Formula & Case & Functional & Remark & E$_{m}$ of the substitutional Sb–Rh vacancy pair along [$\bar{1}$01] [eV] & E$_{m}$ of the substitutional Sb–Rh vacancy pair along [1$\bar{2}$1] [eV] \\
\hline
Sb diffusion along the coincidence interface of Rh(111) with Al-terminated α-Al2O3(0001) & matched at 3:1 surface cells, rotated by 30°, Al2O3 strained by -2.2% and -2.2% & DFT (r2SCAN) & this method missed its lab check; an idealized interface; the cell's two interfaces act on each other across the thin layer & 1.96 & 1.96 \\